Simulation summary

SCAN predicts that Ti₃Cd₂C₂ (space group R-3m) has an enthalpy of formation of -0.70 eV/atom.
r²SCAN+U predicts that K₂V(PO₄)₂ (space group P-3) has an enthalpy of formation of -2.54 eV/atom.
DFT-r2SCAN gives Cu₄Ga (space group I4/m) an enthalpy of formation of -0.08 eV/atom.
r²SCAN+U gives LiCaMg₄Cr₄Si₅O₂₀(AsO₄) (space group I-4c2) an enthalpy of formation of -2.79 eV/atom.
r²SCAN0 gives Sr3Y8CuF32 (space group Cm) an enthalpy of formation of -4.33 eV/atom.
DFT-r2SCAN gives Sc₁₇SnSe₁₈S₁₈ (space group P1) an enthalpy of formation of -1.61 eV/atom.
DFT-r2SCAN predicts that KNa₂Cu₃P₂ (space group R-3m) has an enthalpy of formation of -0.44 eV/atom.
DFT-HSE06 gives Y3InO5S (space group R3m) an enthalpy of formation of -2.98 eV/atom.